Q: What does HSE06 hybrid DFT give for Os replacing Zr in baddeleyite (zirconium dioxide) (charge state +1, total spin 3/2, approximate point group C1)?
A: The total spin population on the O atoms is 0.82 electrons, the total spin population on the Os atoms is 2.12 electrons and the total spin population on the Zr atoms is 0.06 electrons.